DFT results

When La2InGa2 (space group Cmmm, orthorhombic) is calculated with DFT-r2SCAN, the σ_abs/V for a small spherical nanoparticle in water at λ = 400–700 nm is 16 μm²/μm³ and the σ_abs/V for a small spherical nanoparticle in water at λ = 700–1350 nm is 4.6 μm²/μm³.
We ran DFT-r2SCAN on BaLa3 (space group P4/mmm, tetragonal) and found that its σ_abs/V for a small spherical nanoparticle in water at λ = 400–700 nm is 20 μm²/μm³ and its σ_abs/V for a small spherical nanoparticle in water at λ = 700–1350 nm is 4.2 μm²/μm³.
We ran DFT-r2SCAN on MgRuP (space group Pnma, orthorhombic) and found that its σ_abs/V for a small spherical nanoparticle in water at λ = 400–700 nm is 12 μm²/μm³ and its σ_abs/V for a small spherical nanoparticle in water at λ = 700–1350 nm is 5.7 μm²/μm³.
We ran DFT-r2SCAN on SrAu2Ge2 (space group P4/nmm, tetragonal) and found that its σ_abs/V for a small spherical nanoparticle in water at λ = 400–700 nm is 23 μm²/μm³ and its σ_abs/V for a small spherical nanoparticle in water at λ = 700–1350 nm is 6.2 μm²/μm³.
When Au2PdIn (space group F-43m, cubic) is calculated with DFT-r2SCAN, the σ_abs/V for a small spherical nanoparticle in water at λ = 400–700 nm is 32 μm²/μm³ and the σ_abs/V for a small spherical nanoparticle in water at λ = 700–1350 nm is 0.88 μm²/μm³.
When Pd2Pt6Ga (space group P4_2/mnm, tetragonal) is calculated with DFT-r2SCAN, the σ_abs/V for a small spherical nanoparticle in water at λ = 400–700 nm is 15 μm²/μm³ and the σ_abs/V for a small spherical nanoparticle in water at λ = 700–1350 nm is 2.7 μm²/μm³.
We ran DFT-r2SCAN on SrPdGa11 (space group C2/m, monoclinic) and found that its σ_abs/V for a small spherical nanoparticle in water at λ = 400–700 nm is 6.9 μm²/μm³ and its σ_abs/V for a small spherical nanoparticle in water at λ = 700–1350 nm is 2.0 μm²/μm³.
When Ir5Pt (space group Cmmm) is calculated with DFT-r2SCAN, the σ_abs/V for a small spherical nanoparticle in water at λ = 400–700 nm is 7.2 μm²/μm³ and the σ_abs/V for a small spherical nanoparticle in water at λ = 700–1350 nm is 1.8 μm²/μm³.
When Zr3Ti (space group Imm2) is calculated with DFT-r2SCAN, the σ_abs/V for a small spherical nanoparticle in water at λ = 400–700 nm is 12 μm²/μm³ and the σ_abs/V for a small spherical nanoparticle in water at λ = 700–1350 nm is 3.6 μm²/μm³.
When LiCaAlSi2 (space group I-4m2, tetragonal) is calculated with DFT-r2SCAN, the σ_abs/V for a small spherical nanoparticle in water at λ = 400–700 nm is 10 μm²/μm³ and the σ_abs/V for a small spherical nanoparticle in water at λ = 700–1350 nm is 5.0 μm²/μm³.
When Mn3Ni (space group P63/mmc) is calculated with DFT-r2SCAN, the σ_abs/V for a small spherical nanoparticle in water at λ = 400–700 nm is 11 μm²/μm³ and the σ_abs/V for a small spherical nanoparticle in water at λ = 700–1350 nm is 4.2 μm²/μm³.
When Ag5Au6Ga (space group Immm) is calculated with DFT-r2SCAN, the σ_abs/V for a small spherical nanoparticle in water at λ = 400–700 nm is 30 μm²/μm³ and the σ_abs/V for a small spherical nanoparticle in water at λ = 700–1350 nm is 1.3 μm²/μm³.
When SrPt3Rh4O12 (space group Im-3, cubic) is calculated with DFT-r2SCAN, the σ_abs/V for a small spherical nanoparticle in water at λ = 400–700 nm is 13 μm²/μm³ and the σ_abs/V for a small spherical nanoparticle in water at λ = 700–1350 nm is 8.5 μm²/μm³.
We ran DFT-r2SCAN on Nd3Pt2 (space group R-3, rhombohedral) and found that its σ_abs/V for a small spherical nanoparticle in water at λ = 400–700 nm is 22 μm²/μm³ and its σ_abs/V for a small spherical nanoparticle in water at λ = 700–1350 nm is 5.2 μm²/μm³.
When YNi2Al (space group P6_3/mmc, hexagonal) is calculated with DFT-r2SCAN, the σ_abs/V for a small spherical nanoparticle in water at λ = 400–700 nm is 23 μm²/μm³ and the σ_abs/V for a small spherical nanoparticle in water at λ = 700–1350 nm is 6.4 μm²/μm³.
We ran DFT-r2SCAN on Y5PdAu4 (space group P4/mmm) and found that its σ_abs/V for a small spherical nanoparticle in water at λ = 400–700 nm is 32 μm²/μm³ and its σ_abs/V for a small spherical nanoparticle in water at λ = 700–1350 nm is 5.6 μm²/μm³.